Simulation summary

tetragonal In2GaAl2P5 in #119; r2SCAN; volume: 22.4 Å³/atom
monoclinic Ba3SrCu4Sb4 in #12; SevenNet-l3i5 (machine-learned potential); bulk modulus: 42 GPa
orthorhombic BeCdSeTe in #25, (100) biaxial strain, ε = +0.5%; PBEsol; calculated band gap: 0.92 eV
orthorhombic cadmium zirconate in #62, lattice parameters set to CaZrO3 values; GW (G0W0 from r2SCAN); calculated smallest direct gap: 3.783 eV
hexagonal CsPbSb in #186; LDA (remark: without LO-TO splitting); highest zone-center phonon: 149 cm-1
CdHg4S2Se3 in R3m; r2SCAN50; calculated band gap: 2.44 eV
hexagonal In3AlO6 in #187, under uniaxial strain of +1.6% in the [11-20] direction; PBEsol; volume: 12.2 Å³/atom
rock-salt gallium nitride in #225, under uniaxial strain of +2% in the [001] direction; PBEsol; calculated smallest direct gap: 2.576 eV [expt.: unstrained GaN (wurtzite, P63mc): band gap = 3.39 eV (298 K)]